crystal  space group  case  functional  remark  ²⁷Al nuclear quadrupole coupling constant (NQCC) [MHz]  N↑ − N↓ in the atom's Voronoi cell [electrons]
α-Al2O3  R-3c  Y on Al's site next to Y on Al's site, charge +1, spin 1/2, about C1 symmetry, nucleus: Al with 6 O at 1.85 to 1.97 Å, 1.88 Å from the atom with the most spin  r2SCAN on HSE06 geometries  -  1.65  -0.005
wurtzite AlN  P63mc  Hf on Al's site next to Zr on Al's site, charge 0, spin 1, about Cs symmetry, nucleus: Al with 4 N at 1.87 to 1.92 Å, 4.67 Å from the atom with the most spin  PBEsol on HSE06 geometries  the ground state is unsure  -4.37  0.011